DFT results

Within HSE06, interstitial hydrogen close to the interface between HfO₂ and GaAs(110) (0.2 Å into the GaAs from interface 2, the lower (110) face of GaAs against HfO2, bonded to 1 O at charge +1, bonded to 2 Hf at charge -1) (remark: one site in one model; its depth differs with its charge; this method missed its lab check; includes rebonding) is found to have a mass-weighted distortion ΔQ (+1/-1) of 11.5 amu^½ Å.
A vacancy–magnesium defect pair (V_{Ga}–Mg_{Ga}) in GaN (spin-polarized, total moment 2 μB at charge state +2 and 1 μB at charge state +1) was studied in r2SCAN (remark: the same atoms are lower as another defect; one charge would lose its carrier to a band), where its total mass-weighted distortion ΔQ (+2/+1) equals 1.79 amu^½ Å and its maximum ionic displacement between the +2 and +1 charge states equals 0.19 angstrom.
Within HISS, a ruthenium substitutional on indium (Ru_{In}) in cubic In₂O₃ (In site with 6 O ligands, mean bond length 2.18 Å, net spin moment 3 μB when the charge is +2 and 2 μB when it is +1) is found to have a total mass-weighted distortion ΔQ (+2/+1) of 1.56 amu^½ Å and a maximum ionic displacement between the +2 and +1 charge states of 0.10 angstrom.
Within HISS, the nitrogen self-interstitial (Nᵢ) in AlN (spin-polarized, total moment 2 μB at charge state +1 and 1 μB at charge state 0) is found to have a total mass-weighted distortion ΔQ (+1/0) of 2.02 amu^½ Å and a maximum ionic displacement between the +1 and 0 charge states of 0.36 angstrom.
an O vacancy near the interface of nitrided SiO2 on Si0.75Ge0.25(110) strained to Si (site in the amorphous SiO₂ film, 3.4 Å off interface 1, CN = 2 (Si)) was studied in HSE06 (remark: one site in one model; one charge is only metastable; this method missed its lab check), where its mass-weighted distortion ΔQ (+2/+1) equals 3.7 amu^½ Å.
Within DD-r2SCAN, Sn on Ga's site next to a vacancy of In in InGaZnO4 (P2/m) (with its cations ordered, on the In site with 6 O neighbours at a mean 2.19 Å, net spin 2 μB at charge 0 and 1 μB at charge -1) (remark: one charge is never the lowest (negative U); the same atoms are lower as another defect) is found to have a total mass-weighted distortion ΔQ (0/-1) of 3.09 amu^½ Å and a maximum ionic displacement between the 0 and -1 charge states of 0.20 angstrom.
Zn on Ga's site next to a vacancy of Ga in zinc-blende GaAs (F-43m) (net spin 2 μB at charge 0 and 1 μB at charge -1) was studied in r2SCAN (remark: the same atoms are lower as another defect; it has rearranged away from the named sites; the spin is unsure), where its total mass-weighted distortion ΔQ (0/-1) equals 13.23 amu^½ Å and its maximum ionic displacement between the 0 and -1 charge states equals 1.32 angstrom.
an O dangling bond (backed by one Al) near the interface of amorphous Al2O3 on monolayer MoS2 (0.3 Å into the amorphous Al2O3 from interface 2) was studied in HSE06+D3(BJ) (remark: one site in one model; a metastable level; includes a wider rearrangement of the stack; the carrier is trapped on other atoms nearby; not converged with the cell's size; this method missed its lab check; includes rebonding), where its mass-weighted distortion ΔQ (+1/0) equals 3.8 amu^½ Å.
Within HSE06, the N_O centre near the interface of Al₂SiO₅-capped GaN(0001) (depth 0.8 Å in the amorphous Al₂SiO₅ from interface 1 (Ga-polar (0001) GaN/a-Al₂SiO₅), site with 2 Al and 1 Ga neighbours) (remark: one site in one model; a metastable level; not converged with the cell's size; this method missed its lab check; includes rebonding) is found to have a mass-weighted distortion ΔQ (+1/0) of 11.3 amu^½ Å.
A vacancy–aluminum defect pair (V_{O}–Al_{Hf}) in baddeleyite-type HfO₂ (on O bonded to 3 Hf at 2.08 Å on average, magnetization 1 μB per cell at charge 0 and 0 μB per cell at charge -1, not the lowest-energy form at charge -1) was studied in HISS, where its total mass-weighted distortion ΔQ (0/-1) equals 3.12 amu^½ Å and its maximum ionic displacement between the 0 and -1 charge states equals 0.17 angstrom.
Within HSE06, Ge on Hf's site in HfZrO4 (Pc) (net spin 1 μB at charge +1 and 0 μB at charge 0) is found to have a total mass-weighted distortion ΔQ (+1/0) of 3.54 amu^½ Å and a maximum ionic displacement between the +1 and 0 charge states of 0.24 angstrom.
Within HISS, a titanium vacancy (V_{Ti}) in anatase TiO₂ (I4₁/amd, No. 141) (spin-polarized, total moment 1 μB at charge state -3 and 0 μB at charge state -4) (remark: one charge is never the lowest (negative U)) is found to have a total mass-weighted distortion ΔQ (-3/-4) of 2.48 amu^½ Å and a maximum ionic displacement between the -3 and -4 charge states of 0.21 angstrom.
Within r2SCAN, N on C's site next to a vacancy of C in C (Fd-3m) (net spin 1 μB at charge 0 and 2 μB at charge -1) (remark: may be a broken-symmetry spin state) is found to have a total mass-weighted distortion ΔQ (0/-1) of 0.33 amu^½ Å and a maximum ionic displacement between the 0 and -1 charge states of 0.05 angstrom.
A vacancy–copper defect pair (V_{Zn}–Cu_{Zn}) in ZnO (spin-polarized, total moment 4 μB at charge state +1 and 3 μB at charge state 0) was studied in HISS (remark: the spin is unsure), where its total mass-weighted distortion ΔQ (+1/0) equals 2.96 amu^½ Å and its maximum ionic displacement between the +1 and 0 charge states equals 0.21 angstrom.
Within r2SCAN, a pair made of a vanadium substitutional on silicon and a chlorine substitutional on carbon in 4H-SiC (P6₃mc, No. 186) (on the hexagonal C and hexagonal Si sites, magnetic moment 2 μB in the 0 charge state and 3 μB in the -1 state, metastable configuration at charge 0) (remark: the spin is unsure; depends on the cell's size) is found to have a total mass-weighted distortion ΔQ (0/-1) of 0.99 amu^½ Å and a maximum ionic displacement between the 0 and -1 charge states of 0.14 angstrom.
A tellurium vacancy (V_{Te}) in ZnTe (spin-polarized, total moment 0 μB at charge state +2 and 1 μB at charge state +1) was studied in HISS (remark: one charge is never the lowest (negative U)), where its total mass-weighted distortion ΔQ (+2/+1) equals 8.65 amu^½ Å and its maximum ionic displacement between the +2 and +1 charge states equals 0.94 angstrom.